Simulation summary

DFT (LDA) predicts that a neutral vanadium-on-Mo antisite (site 1 of 3) in VMo3Ge5Si3 (space group Pm) (24 atoms per supercell) has a density of states within about 0.4 eV of the Fermi energy of 0.355 states/eV per atom.